Pd<sub>3</sub>Al<sub>2</sub> in I4/mmm, #139 by r²SCAN-L => density of states within about 0.2 eV of the Fermi energy 0.318 states/eV per atom